Simulation summary

At the DD-PBE0 on HSE06 geometries level, N on O's site next to N on O's site in θ-Al2O3 in C2/m (charge -1, spin 1/2, on the O site with 3 Al at a mean 1.79 Å and the O site with 3 Al at a mean 1.79 Å, about C2h symmetry, nucleus: Al with 1 N at 1.85 Å and 5 O at 1.90 to 2.05 Å, 1.85 Å from the atom with the most spin, mean of 2 alike) (remark: this charge is never the stable one; the isotropic part lacks core polarization) shows an isotropic ²⁷Al hyperfine coupling a of -21.2 MHz and an axial ²⁷Al hyperfine coupling b (A∥ = a + 2b) of -0.65 MHz.
At the r²SCAN on HSE06 geometries level, Ta substituting for Al (Ta(Al)) in w-aluminum nitride (charge +1, spin 1/2, about Cs symmetry, nucleus: Al with 4 N at 1.87 to 1.89 Å, 3.22 Å from the atom with the most spin, mean of 2 alike) (remark: the isotropic part lacks core polarization) shows an isotropic ²⁷Al hyperfine coupling a of 9.14 MHz and an axial ²⁷Al hyperfine coupling b (A∥ = a + 2b) of 0.97 MHz.